* ordered Ge0.7Si0.3 (R3m, rhombohedral): GFN1-xTB (tight binding) bulk modulus 73 GPa
* ordered SrS0.8Se0.2 (C2/m, monoclinic): PET-OMat-S (machine-learned potential) (remark: without LO-TO splitting) highest zone-center phonon frequency 230 cm-1